Computed values

| Crystal | Case | Method | Remark | ΔBE(Ga 2p) relative to the Ga mean in the defect-free film [eV] |
|---|---|---|---|---|
| reduced-density amorphous InGaZnO4 (ρ = 5.24 g cm⁻³) | Ga atom (with a share of the trapped electrons; neighbours O at 1.90, 1.92 and 1.96 Å; nearest metal In at 2.70 Å; 2.69 Å from the defect) at interstitial H (charge -1; as a hydroxyl; nearest metals Zn at 2.4 Å, Zn at 2.4 Å, Ga at 2.7 Å, In at 3.0 Å and Zn at 3.4 Å) | LAK ΔSCF on r2SCAN geometries | not checked against measurements; a learned potential made the glass; metals trap two of the electrons, and in HSE06 such forms are almost never as stable as charge +1; includes a lasting rearrangement of the glass; without the cell's charged background, about 0.2 eV higher per unit of positive charge | -0.43 |